Calculated properties

With r2SCAN+rVV10, we obtain for the reaction [C6H13S]* + Mo(CO)6 → [C6H13S]Mo(CO)5* + CO at a full inhibitor layer of hexanethiol (bound by HexSH → C6H13S* + ½ H2; 5.6 per nm²), less one molecule per cell, on clean TiN(100) (cell footprint 1.78 nm²) (remark: not checked against measurements; other bonds change too) a reaction energy from the separated reactants to the adsorbed products of 1.90 eV and an E(separated products) − E(separated reactants) of 1.56 eV. Calculations on the reaction Si2H6 → SiH2(SiH3)* + H* on non-crystalline HfO2 with 6.7 surface OH groups per square nanometer (cell footprint 1.19 nm²) with optB88-vdW//r2SCAN+rVV10 (remark: r2SCAN+rVV10 missed its lab check on barriers; a lower path may exist; one patch of a glass that a learned potential made; other bonds change too; the saddle may be that of another motion) yield an activation energy from the adsorbed state of 1.10 eV and an apparent barrier (transition state vs. separated reactants) of 0.42 eV. With transition-state theory on rev-vdW-DF2//r2SCAN+rVV10, we obtain for (tert-butyl)(dimethylamino)dimethylsilane adsorbed on bare W(110) slab (10 Pa gas pressure, 1.13 nm² cell) (remark: this method missed its lab check on desorption) a log10 of the equilibrium fractional coverage by the intact molecule at 250 °C, ignoring reactions of -7.0. With r2SCAN+rVV10, we obtain for the reaction Mo(CO)6 → Mo(CO)5* + CO on α-cristobalite SiO2(101) with a surface NH2 density of 4.9 nm⁻² (cell footprint 1.63 nm²) (remark: not checked against measurements; the slab has a lower form; the surface is metastable, as it has a lower form) a reaction energy from the separated reactants to the adsorbed products of -0.08 eV, an E(separated products) − E(separated reactants) of 0.04 eV and a gaseous product desorption energy of 0.12 eV. With transition-state theory on r2SCAN+rVV10, we obtain for the reaction RuO4 → RuO3* + O* at a full inhibitor layer of 1-octanethiol (bound by OctSH → C8H17S* + ½ H2; 5.7 per nm²), less one molecule per cell, on bare Ru(0001) slab (10 Pa gas pressure, 1.57 nm² cell) (remark: not checked against measurements; from a constrained structure, not a true saddle; the product can fall back, so it assumes a further step that takes 1 s; the reference layer relaxed to a lower form; with estimated vibrations) a log10 of the net turnover frequency in s⁻¹ at 150 °C, neglecting competing reactions of 2.8, a log10 of the net turnover frequency in s⁻¹ at 250 °C, neglecting competing reactions of 2.4 and a log10 of the net turnover frequency in s⁻¹ at 350 °C, neglecting competing reactions of 2.1.